First-principles data

* Co2InTa2 (space group P4/mbm, no. 127): r²SCAN maximum spin moment within an atomic sphere 1.02 μB, mean spin splitting ⟨ΔEs⟩ of the filled bands (topmost 1 eV) 0.061 eV, avg. spin splitting (CBM to CBM + 1 eV) 0.084 eV, maximal spin polarization P of the charge current 22 %, energy of the lowest competing magnetic order relative to the lowest altermagnetic order 1.9 meV per magnetic atom
* Ba2CrMoO6 (space group I4/mmm, no. 139): r²SCAN+U modulus of rigidity 102 GPa, Young modulus 255 GPa, Poisson ratio 0.25, crystallographic density Dx 6.68 g/cm^3, inverse volume compressibility 169 GPa, elastic anisotropy (universal index) 0.02
* Ni5SiSn (space group P4/mmm, no. 123): r²SCAN n(Ni 3d) per atom summed over filled states 8.9, barycentre of the filled part of the Ni 3d band referenced to the Fermi energy -1.93 eV, n(Sn 5s) per atom summed over filled states 1.4, barycentre of the filled part of the Sn 5s band referenced to the Fermi energy -8.68 eV, n(Sn 5p) per atom summed over filled states 3.0, barycentre of the filled part of the Sn 5p band referenced to the Fermi energy -4.43 eV
* V5Cr4Mn (space group P4/mmm): r²SCAN ε″ (interband, 3 eV) 33, ε″ (interband, 5 eV) 9.3
* Zr6CoRh (space group I4/mmm): r²SCAN mean Bader effective charge QB of Zr 0.52 e, mean Bader effective charge QB of Co -1.17 e, mean Bader effective charge QB of Rh -1.96 e
* Cd2SeTe (space group I-42d, no. 122): HSE theoretical Eg (direct) 1.47 eV, theoretical Eg (with SOC) 1.26 eV, theoretical min. direct gap (incl. SOC) 1.26 eV
* Ce2Na3NpTe6 (space group C2/m, no. 12): r²SCAN+rVV10 n(Ce 5d) per atom summed over filled states 1.8, n(Ce 4f) per atom summed over filled states 1.2, DOS-weighted average of E − E_VBM over occupied Ce 4f states -0.17 eV, n(Np 6d) per atom summed over filled states 2.0, n(Np 5f) per atom summed over filled states 4.2, DOS-weighted average of E − E_VBM over occupied Np 5f states -0.83 eV
* Al3Hf3Rh2 (space group P-62m, no. 189): r²SCAN distance between the nearest hafnium and rhodium atoms 2.69 Å, distance between the nearest rhodium and aluminum atoms 2.82 Å
* AlCu2Ga2 (space group Pmmn, no. 59): r²SCAN n(Cu 3d) per atom summed over filled states 9.7, barycentre of the filled part of the Cu 3d band referenced to the Fermi energy -4.37 eV, n(Ga 4s) per atom summed over filled states 1.1, barycentre of the filled part of the Ga 4s band referenced to the Fermi energy -7.08 eV, n(Ga 4p) per atom summed over filled states 2.4, barycentre of the filled part of the Ga 4p band referenced to the Fermi energy -4.17 eV
* KY(SO4)2 (space group R-3): r²SCAN n(K 3p) per atom summed over filled states 6.0, DOS-weighted average of E − E_VBM over occupied K 3p states -10.72 eV, n(Y 4d) per atom summed over filled states 1.1, DOS-weighted average of E − E_VBM over occupied Y 4d states -4.01 eV, n(S 3p) per atom summed over filled states 1.2, DOS-weighted average of E − E_VBM over occupied S 3p states -5.95 eV
* Mn4RhTa5 (space group P4/mmm, no. 123): r²SCAN N(EF) with SOC 0.37 per eV per atom, spin-orbit-corrected cohesive energy E_coh 5.75 eV atom⁻¹
* Au2Pd6Pt (space group C2/m, no. 12): r²SCAN elastic stiffness C46 -0.4 GPa